Calculated properties

CuFeAs₂O₆ [R3]
functional: HSEsol
remark: doubtful: the cells may be in different spin or electronic states, so their differences needn't come from the stated change
maximum local spin moment: 3.884 μB

TiSrN₂, thin (100)-oriented layer, about 10 Å thick, with germanium in place of the outermost titanium
functional: HISS+SOC
conduction band minimum below the vacuum level: 2.5 eV

SrGa2Al6 [P4/mmm], neutral Al-on-Ga antisite, 36-atom cell
functional: r2SCAN
DOS near E_F (about ±0.4 eV): 0.393 states/eV per atom

(100)-oriented Sn₂SiGe₂ surface [C2/m], film thickness 9.4 Å
functional: PET-OMAD-S (machine-learned potential)
surface energy γ: 0.6 J/m2

Ta₂TiHfGe₂ [I4mm]
functional: HSE06
calculated energy band gap: 0.0 eV

CrSrF₄ [I4/mcm], neutral native strontium interstitial (Srᵢ), 24-site supercell, all Δμ = 0 relative to the elemental phases
functional: PBEsol
energy of formation: 1.7 eV

Hf3NbPt4Ge4 [Pm]
functional: PBEsol
calculated energy band gap: 0.0 eV

NbTa₄C₄ [I4/m], sulfur dopant on a carbon site (S(C)), 1 in every 16 substituted
functional: PBEsol
ΔE_sub: 1.4 eV

ZnMgCaBa [F-43m], neutral magnesium vacancy defect (Vac(Mg)), 32-atom host supercell
functional: HSE06
DOS near E_F (about ±0.4 eV): 0.759 states/eV per atom

(110)-oriented SnSi₃C₂Ge₂ surface [Fmm2], film thickness 12.3 Å
functional: PBEsol
conduction band minimum below the vacuum level: 4.4 eV

distrontium cuprate [Immm], scandium dopant on a copper site (Sc(Cu)), 1 in every 5 substituted
functional: SOGGA
remark: doubtful: the average over energy may be far from the value at the Fermi level itself, and can even change the other way
DOS near E_F (about ±0.4 eV): 0.207 states/eV per atom

(100)-oriented Ag₂TeI₄ surface [I4/m], film thickness 12.0 Å
functional: N12-SX
ionisation energy: 6.5 eV